Calculated properties

Cu2O(100) with 5.6 bridging OH per nm² (a model of copper's native oxide), reaction AlMe3 → C3H8Al* + H* (by C-H scission; AlMe3 = trimethylaluminium), 1.43 nm² cell, gas at 10 Pa; transition-state theory on r²SCAN+rVV10 (remark: this method missed its lab check on sticking probabilities; a lower path may exist; with estimated vibrations); log10 of the prefactor of the reaction from the adsorbed state in s⁻¹ (250 °C) 12.8; log10 of the rate constant of the reaction from the adsorbed state in s⁻¹ (250 °C) 0.8